We ran r2SCAN meta-GGA on an O atom (bonded to 1 In and 2 Ga; 3.48 Å from the defect) at interstitial H (charge +1; as a hydroxyl; nearest metals In at 2.5 Å, In at 2.6 Å, In at 2.8 Å, In at 2.9 Å and Ga at 3.1 Å) in a-In–Ga–Zn–O with cation ratio In:Ga:Zn = 2:3:1 (remark: not checked against measurements; a learned potential made the glass; without the cell's charged background, about 0.2 eV higher per unit of positive charge; with the core hole its sign may differ) and found that its initial-state ΔBE(O 1s) vs. the O mean in the defect-free film is -0.25 eV and its ΔEB(O 1s, initial state) with respect to the same site in the defect-free cell is 0.25 eV.
When an O atom (of a hydroxyl; neighbours Ga at 2.00 Å (which has 5 O), In at 2.22 Å (6 O), In at 2.32 Å (5 O); H at 0.991 Å; 0.99 Å from the defect) at interstitial H (charge +1; as a hydroxyl; nearest metals Ga at 2.5 Å, Ga at 2.6 Å, In at 2.8 Å, Ga at 2.8 Å and In at 2.9 Å) in amorphous oxide of In and Ga in the atomic ratio 1:5 (1 eV broadening, energy scale calibrated to ZnO's measured peak) is calculated with LAK with a full core hole on r²SCAN geometries (remark: such values missed their lab check; a learned potential made the glass), the X-ray absorption onset E_onset at the O K edge (0.25 Mb criterion) is 533.97 eV, the absorption-weighted mean photon energy ⟨E⟩ at the O K edge from 528 to 548 eV is 539.57 eV, the photon energy of the 1st of 2 absorption maxima at the oxygen K edge is 537.2 eV and the O K-edge XAS peak position (peak 2 of 2) is 539.1 eV.